Calculated properties

With hybrid DFT (HSE06), we obtain for Sc5Co4Sn in P4/mmm (remark: doubtful) a magnetic moment of 0.14 μB/atom.
Calculations on manganese on a lattice site (Mn_{Ti}) (11-fold site) in ω-Ti (1 in 36) with DFT (PBEsol) yield a density of states within about 0.4 eV of the Fermi level of 1.200 states/eV per atom.